Simulation summary

NaIrSeS in Cm by RPA@r2SCAN → enthalpy of mixing ΔH_mix from the R3̄m end members NaIrS₂ and NaIrSe₂ 18.35 meV/atom